Computed values

[DFT-r2SCAN] CdAlBiTe (R3m, #160): formation energy = -0.29 eV/atom